Simulation summary

r2SCAN predicts that GaMnCrC in R3m, rhombohedral has a quadrupole coupling size (Mn) of 6.73 MHz, a highest NQR line (Mn) of 2.02 MHz, a field gradient Vzz (Ga) of -10.8 ×10²¹ V/m², a field gradient's asymmetry (Ga) of 0.00, a quadrupole coupling size (Ga) of 44.8 MHz and a highest NQR line (Ga) of 22.4 MHz.

HSE06 gives RaMgSi in P4/nmm a calculated band gap of 0.00 eV.